HSE06 on r2SCAN geometries predicts that a Ga atom (bonded to 4 O and 1 H; to 4 O without the defect; 1.80 Å from the defect) at an O vacancy with two H 4.0 and 5.8 Å away (charge +2; as one H on metal and a hydroxyl; the missing O was bonded to 3 Ga; the metals nearest to the vacant site are Ga at 2.1 Å, Ga at 2.2 Å, Ga at 2.6 Å, Ga at 2.8 Å and Ga at 3.0 Å) in amorphous InGaO_x (In/Ga = 1/5) (remark: such values missed their lab check; a learned potential made the glass; includes a lasting rearrangement of the glass) has a gallium-71 quadrupolar coupling C_Q of -17.7 MHz.
HSE06 on r2SCAN geometries gives a Ga atom (bonded to 4 O; 3.92 Å from the defect) at an O vacancy (charge 0; the missing O was bonded to 3 Ga; nearest metals Ga at 1.4 Å, Ga at 1.5 Å, Ga at 2.8 Å, Ga at 3.2 Å and Ga at 3.3 Å) in a-Ga2O3 (remark: such values missed their lab check; a learned potential made the glass) a gallium-71 quadrupolar coupling C_Q of 15.8 MHz.
HSE06 on r2SCAN geometries gives a Ga atom (bonded to 4 O; 3.70 Å from the defect) at an O vacancy holding one H (charge -1; as H on metal; the missing O was bonded to 3 Ga; nearest metals Ga at 1.6 Å, Ga at 1.7 Å, Ga at 2.1 Å, Ga at 3.2 Å and Ga at 3.6 Å) in amorphous GaZnO_x (Ga/Zn = 5/1) (remark: such values missed their lab check; a learned potential made the glass; metals trap two of the electrons) a gallium-71 quadrupolar coupling C_Q of -36.0 MHz.
DFT (r2SCAN) predicts that a Ga atom (with a share of the trapped electrons; neighbours O at 1.88, 1.90 and 1.93 Å; nearest metal Ga at 2.59 Å; 1.49 Å from the defect) at an O vacancy with one H 2.8 Å away (charge -1; as H on metal; the missing O was bonded to 2 Ga and 1 Zn; the metals nearest to the vacant site are Ga at 1.5 Å, Ga at 1.5 Å, Zn at 2.6 Å, Ga at 3.5 Å and Zn at 3.5 Å) in amorphous GaZnO_x (Ga/Zn = 2/1) (remark: such values missed their lab check; a learned potential made the glass; metals trap two of the electrons) has a gallium-71 quadrupolar coupling C_Q of -18.7 MHz and an EFG tensor asymmetry of 0.54.
HSE06 on r2SCAN geometries predicts that a Ga atom (bonded to 5 O; to 4 O without the defect; 3.24 Å from the defect) at an O vacancy (charge +2; the missing O was bonded to 1 In and 2 Ga; nearest metals In at 2.4 Å, Ga at 2.5 Å, Ga at 2.6 Å, Ga at 2.8 Å and Ga at 3.2 Å) in amorphous In-Ga oxide (In:Ga = 1:2) (remark: such values missed their lab check; a learned potential made the glass; includes a lasting rearrangement of the glass) has a gallium-71 quadrupolar coupling C_Q of 23.5 MHz.